Calculated properties

| Formula | Space group | System | Functional | Remark | Result |
|---|---|---|---|---|---|
| a-Al2O3/a-SiO2 stack | - | O atom (bonded to 1 Si at 1.65 Å and 2 Al at 1.79 to 1.80 Å; 1.6 Å into the amorphous Al2O3 from the interface) in a stack | HSE06 | one small model of the interface | IAO-derived net atomic charge q(O) in the ground state -0.89 e |
| Nb at the Σ7 (21-30)[0001] symmetric tilt grain boundary in hcp Ru | - | one solute atom per 0.61 nm² | RPBE | only its sign in r2SCAN was checked against measurements; the host has moments that may be an artifact | Rice-Wang strengthening energy per solute atom (positive = strengthening, negative = embrittling), solute in its most stable site on either fracture surface 0.31 eV |
| YRe2 | P63/mmc | r2SCAN structure | PBEsol | - | (ρ₀λ)_a, constant mean free path 14.6 ×10⁻¹⁶ Ω m²; (ρ₀λ)_c, constant mean free path 10.9 ×10⁻¹⁶ Ω m²; ρλ product (constant mean free path, from the direction-averaged conductivity) 13.1 ×10⁻¹⁶ Ω m² |
| oxygen vacancy (V_O) in amorphous indium gallium zinc oxide with In:Ga:Zn = 10:1:1 | - | S3 (177-atom structural model) | HSE06 | a learned potential made the glass; not checked against measurements; corrected for the glass's own relaxation | percolation barrier for migration, referenced to the deepest site, charge +2 1.42 eV |
| isolated system of two neutral molybdenum atoms | - | lowest-energy electronic solution found, vs. two non-interacting atoms | scalar-relativistic MP2 | not checked against measurements; less sure, as one determinant describes the pair poorly | interaction energy ΔE_int at 1 Å 176.6 eV; interaction energy ΔE_int at 1.1 Å 102.6 eV; interaction energy ΔE_int at 1.2 Å 58.02 eV; interaction energy ΔE_int at 1.3 Å 30.60 eV |
| β-Si3N4(0001) substrate with 6.0 OH sites/nm² and 6.0 NH sites/nm² | - | ordered monolayer of the silanetriol C18H40O3Si (O-H* + R-Si(OH)3 → O-Si(OH)2R* + H2O, R = octadecyl), 4 molecules/nm², 2 per cell | BEEF-vdW on rev-vdW-DF2 geometries | this kind of calculation missed its lab check; such changes were mostly too negative; the silanes aren't cross-linked | work function shift ΔΦ on coating (vacuum-level step, excluding band bending) -1.39 eV |
| a-InGaO (In:Ga = 3:1) | - | O atom (bonded to 4 In; 3.26 Å from the defect) at interstitial H (charge -1; as a hydroxyl; nearest metals Ga at 2.5 Å, In at 2.6 Å, In at 2.9 Å, Ga at 3.0 Å and In at 3.1 Å) | r2SCAN | such values missed their lab check; a learned potential made the glass; metals trap two of the electrons, and in HSE06 such forms are almost never as stable as charge +1 | C_Q(¹⁷O) -3.27 MHz; EFG asymmetry parameter η 0.34 |
| the gas-phase dissociation TaCl5(PH3)⁻ → TaCl4(PH3) + Cl⁻ | - | - | ωB97M-V//ωB97X-D3(BJ) | not checked against measurements | ΔE_diss(0 K) 2.52 eV |
| InGaZnO4 quenched into the amorphous state at 270 K ps⁻¹ | - | O atom (bonded to 2 Ga and 1 Zn; 2.58 Å from the defect) at an O vacancy (charge 0; the missing O was bonded to 1 In, 1 Ga and 2 Zn; nearest metals Ga at 1.5 Å, In at 1.9 Å, Zn at 2.2 Å, Zn at 2.5 Å and In at 3.5 Å) | LAK on r²SCAN geometries | such values missed their lab check; a learned potential made the glass | C_Q(¹⁷O) 5.63 MHz |
| a-Ta2O5 with a surface OH coverage of 4.7 per nm² | - | reaction [C6H6N]* + Ru(tmm)(CO)3 → [C6H6N]Ru(tmm)(CO)2* + CO (Ru(tmm)(CO)3 = tricarbonyl(trimethylenemethane)ruthenium) at a full inhibitor layer of aniline (bound by aniline + OH* → C6H6N* + H2O; 3.9 per nm²), 1.27 nm² slab cell, gas phase at 10 Pa | transition-state theory on HSE06-D3(BJ)//r²SCAN+rVV10 | not checked against measurements; one patch of a glass that a learned potential made; the slab has a lower form; with estimated vibrations | log10 of the net rate per site in s⁻¹ at 150 °C, ignoring competing reactions -24.7; log10 of the net rate per site in s⁻¹ at 250 °C, ignoring competing reactions -20.1; log10 of the net rate per site in s⁻¹ at 350 °C, ignoring competing reactions -17.0 |
| rutile SnO2 | - | gadolinium at the tin position (Gd_{Sn}) | r²SCAN with HSE06 band edges + a polaron self-interaction correction | the host's gap may be too narrow; this method missed its lab check; 4f levels left out | acceptor ionization energy (0/-1) 0.89 eV; Ec − ε(0/-1) 1.97 eV |
| Al(110) + 2.2 Br/nm² (adsorbed on the bare surface) | - | reaction HBr(g) → Br(surface) + 1/2 H2(g), A = 0.90 nm² per surface cell | r²SCAN+rVV10 | this method missed its lab check | coverage-averaged reaction energy, 0 → this coverage -1.67 eV |
| fragmentation Ta(HF)(NH)F2(a) → Ta(NH)F2(a) + HF(a) on (10-11)-oriented ε-TaN with nitrogen termination | - | - | optB88-vdW//rev-vdW-DF2 | the same calculation in rev-vdW-DF2 missed its lab check; freeing the products takes more than this barrier; a reactant or product has no intact minimum | forward activation barrier from the adsorbed reactant 0.21 eV |
| monoclinic ZrO2 | P2_1/c | Ti_{i} migration, path: the lowest for long-range travel along one line, charge +2 | HSE06 | a change of spin could lower the barrier; not checked against measurements | migration energy 2.62 eV; ΔVm (> 0 if the migration barrier rises under compression) 10.7 Å3; ∂Em/∂ε_biax in the (001) plane, tensile strain positive -12 meV/%; dE_m/dε (uniaxial stress ∥ [100], tensile ε > 0) -99 meV/% |
| surface-fluorinated β-Ga2O3(010), 11.6 F nm⁻² | - | ligand transfer F* + AlCl(CH3)2 → CH3* + AlFCl(CH3), which hands CH3 to a top Ga atom (originally bonded to 3 F and 2 O; already with 1 CH3 in place of as many F), A = 1.37 nm² per surface cell | ωB97M-V//r²SCAN+rVV10 | not checked against measurements; the surface is metastable, as it has a lower form | initial-state adsorption energy E_ads (negative values indicate binding) -2.14 eV; reaction energy with products still adsorbed, relative to the separated reactants -0.80 eV |
| tetragonal (P42/nmc) Hf0.5Zr0.5O2 with Bi on 12.5% of the cation sites and compensating vacancies on 3.12% of the O sites | - | stress-free, one quasi-random Hf14Zr14Bi4O62 cell | HSE06 on r²SCAN+rVV10 geometries | not checked against measurements; the tetragonal cell is distorted, and is tetragonal only on average | top of the occupied states relative to that of the polar Pca2_1 phase, anion-aligned -0.33 eV; conduction band minimum relative to that of the polar Pca21 phase (aligned at the anions) 0.45 eV |
| gaseous InHF2 | - | name: difluorohydridoindium | binary-encounter-Bethe (BEB) theory on Hartree-Fock orbitals with an ωB97M-V threshold | not checked against measurements | Maxwellian-averaged ionization rate coefficient at an electron temperature of 2 eV 2.7e-17 m³/s; Maxwellian-averaged ionization rate coefficient at an electron temperature of 3 eV 3.7e-16 m³/s; Maxwellian-averaged ionization rate coefficient at an electron temperature of 5 eV 3.6e-15 m³/s; Maxwellian-averaged ionization rate coefficient at an electron temperature of 10 eV 2.6e-14 m³/s |
| Si–O bond-breaking step in the wet etching of SiO2 (modeled by the Si(OSiH3)(OH)2-OSiH3 cluster) by aqueous HF with HCl | - | 3 more waters included explicitly, 1 mol dm⁻³ etchant with its components already associated, proceeds associatively | ωB97M-V/C-PCM//B3LYP-D4 | this method missed its lab check; the change with temperature is unreliable | base-10 logarithm of the per-bond Eyring rate in s⁻¹ at 80 °C and a pre-associated etchant concentration of 1 mol L⁻¹ 1.9 |
| hydrogen loss from adsorbed NH2 (NH2* → NH* + H*) on the Mo/Si-terminated (110) slab of tetragonal MoSi2 | - | - | harmonic transition-state theory on rev-vdW-DF2 | this method missed its lab check on barriers; a much lower path may exist | log10 of the forward rate constant in s⁻¹ at 200 °C 2.8; log10 of the forward rate constant in s⁻¹ at 300 °C 4.7; log10 of the forward rate constant in s⁻¹ at 400 °C 6.0; 300 °C reverse rate constant per site at unit coverages, log10(k/s⁻¹) 0.3 |
| charge-compensated Y/Ti co-doped polar orthorhombic ZrO2 (Pca2_1) with Y on 12.5% and Ti on 6.25% of cation sites and vacancies on 3.12% of O sites | - | unstressed, disorder represented by a single Zr26Y4Ti2O62 quasirandom cell | HSE06 | not checked against measurements; the polar phase is strongly distorted | lattice parameter a 5.228 angstrom; lattice parameter b 5.101 angstrom; c-axis length 5.109 angstrom |
| Ni2Zn11 | I-43m | - | r²SCAN+rVV10//rev-vdW-DF2 | not checked against measurements | formation enthalpy at 298 K including harmonic vibrational contributions -0.171 eV atom⁻¹ |
| zincblende GaAs | F-43m | antimony at the gallium position (Sb_{Ga}), 1×10²⁰ cm⁻³ of defects in the +2 charge state, neglecting phonon-carrier scattering | r²SCAN + T-matrix and Boltzmann transport | this method missed its lab check on dopants that give free carriers; the defect's scattering is probably a little low; the change in the bonds probably reaches beyond the atoms calculated | lattice thermal conductivity (LTC) at T = 200 K 48.0 W/(m·K); lattice thermal conductivity (LTC) at T = 400 K 24.9 W/(m·K); lattice thermal conductivity (LTC) at T = 600 K 16.5 W/(m·K) |
| gaseous TiCpF3 | - | name: (cyclopentadienyl)trifluorotitanium | binary-encounter-Bethe (BEB) theory on Hartree-Fock orbitals with an ωB97M-V threshold | not checked against measurements; Hartree-Fock's electronic state may differ from DFT's | maximum total ionisation cross section by electron impact 14.9 Å²; energy of the electron-impact ionisation cross-section maximum 94 eV |
| amorphous HfO2 and amorphous SiO2 between TiN(001) electrodes with 1.7 more O per nm² | - | added O atom (bonded to 6 Ti at 2.14 to 2.23 Å; 4.2 Å into the electrode from the electrode's outer plane against the amorphous HfO2) at O on N's site (4.2 Å into the electrode from the electrode's outer plane against the amorphous HfO2) in a stack | LAK ΔSCF on r²SCAN geometries | atoms' shifts narrowly missed their lab check; one small model of the interface | binding energy of the oxygen 1s core level from the Fermi energy, calibrated using one experimental line 531.53 eV |
| bare Cu(111) | - | one impact of a neutral 15 eV Ar atom, incident along the normal, aimed at a point 0.1 Å from the highest Cu atom, on a line that passes 0.10 Å from Cu at the top and 1.36 Å from Cu 2.1 Å below the top, slab at 0 K, at the moment of the greatest force on the projectile | r²SCAN+rVV10 on r²SCAN geometries | not checked against measurements; one trajectory, not a mean | potential energy referenced to the undisturbed surface and a distant projectile 9.85 eV |
| the gas-phase dissociative ionization e⁻ + Ga(NH3) → Ga + NH3⁺ + 2 e⁻ | - | - | ωB97M-V//ωB97X-D3(BJ) | not checked against measurements | 0 K thermochemical threshold energy 10.44 eV |
| aqueous cleavage of the Si-Sb bond of SiH2(OH)-SbH2 (a cluster model of antimony-doped silicon) by F⁻ | - | plus 3 explicit H2O, etchant conc. 1 M, proceeding associatively | PBE0-D3(BJ)/SMD//B3LYP-D4 | this method missed its lab check | Gibbs free energy of the reactant complex relative to the separated reactants at 25 °C 17.2 kJ mol⁻¹; G_rel of the 1st TS (forming Si–F bond, 25 °C, zero at separated reactants) 46.7 kJ mol⁻¹; ΔG for forming the first intermediate, an adduct, from the separate reactants at 25 °C 19.9 kJ mol⁻¹; ΔG_TS2 relative to the free reactants (Si-Sb breaking, T = 25 °C) 33.6 kJ mol⁻¹; Gibbs energy of the 2nd intermediate with respect to the infinitely separated reactants at 25 °C (bond ruptured, new group attached to the centre) 13.2 kJ mol⁻¹; relative Gibbs energy of the third transition state (hydrogen transfer, 25 °C, separated reactants = 0) 25.3 kJ mol⁻¹ |
| W(110) with adsorbed cyclo-CCH(O)CHCCHCH | - | - | rev-vdW-DF2 | - | net Bader charge of the adsorbate -2.33 e; ΔΦ (after minus before adsorption) at one adsorbate per 1.14 nm² -0.47 eV; wavenumber of the stiffest harmonic adsorbate mode 3010 cm-1 |
| an O vacancy holding one H in amorphous In-Zn oxide (In:Zn = 1:1) | - | mean over sites, Fermi level at the conduction band minimum, against ½O2 and ½H2 | r2SCAN | a learned potential made the glass; not checked against measurements; some of its traps are shallow in r2SCAN, and may ionise in a larger cell | energy of formation for charge state -1 5.00 eV |
| ZrO2:Ti (3.12 cat%) in the monoclinic P21/c phase | - | unstressed, disorder represented by a single Zr31TiO64 quasirandom cell | r2SCAN | not checked against measurements | average ion-clamped dielectric constant ε∞ 4.91 |
| reaction Co(O)H2(g) → Co(O)H(g) + H(g) | - | - | PBE0-D3(BJ)//ωB97X-D3(BJ) | not checked against measurements; the double hybrid and the other functionals disagree; a species has a lower, rearranged form; the neutral has a lower form | 0 K bond dissociation energy 1.24 eV |
| gas-phase reaction BMe3(NH3) → BMe3 + NH3 | - | - | ωB97M(2)//PBE0-D3(BJ) | this method missed its lab check | BDE_298 58.9 kJ mol⁻¹ |